Formula & System & Theory & Remark & Nuclear quadrupole coupling constant C_Q of ⁷¹Ga [MHz] & η (EFG) \\
\hline
amorphous InGaZnO4 (cooled at 3 K/ps) & Ga atom (bonded to 4 O; 3.87 Å from the defect) (the lower in coupling of 2 such) at an O vacancy holding one H (charge +1; as H on metal; the missing O was bonded to 2 In and 1 Zn; nearest metals Zn at 1.8 Å, In at 2.1 Å, In at 2.1 Å, Ga at 3.3 Å and Zn at 3.5 Å) & r2SCAN meta-GGA & such values missed their lab check; a learned potential made the glass & -27.2 & 0.79 \\